First-principles data

CHCH(CH)O adsorbed on Ir(100) was studied in rev-vdW-DF2, where its minimum bond length from adsorbed-species carbon to surface iridium equals 2.01 Å, its minimum bond length from adsorbed-species oxygen to surface iridium equals 1.96 Å, its longest C–H bond in the adsorbed species equals 1.11 Å, its adsorbate C–C bond length equals 1.53 Å and its d_C–O of the adsorbed species equals 1.40 Å.